First-principles data

Task: estimate the r²SCAN molecular dynamics result for the recoil ejection of H from the surface of Si0.5Ge0.5(100)-(2×1), with one H on each dimer atom, then modified (added HF: 2.4 per nm²) (kick along the outward normal to the H atom, which has 1 H-Ge bond to the surface and lies 1.66 Å below the highest atom, 1.22 nm² cell at 0 K, one trajectory after a recoil of 3.349 eV).
Answer: vertical rise Δz of H at 2.25 fs 0.53 angstrom, vertical rise Δz of H at 5.24 fs 1.05 angstrom, vertical rise Δz of H at 9.71 fs 1.56 angstrom, vertical rise Δz of H at 16.05 fs 2.05 angstrom and vertical rise Δz of H at 24.2 fs 2.51 angstrom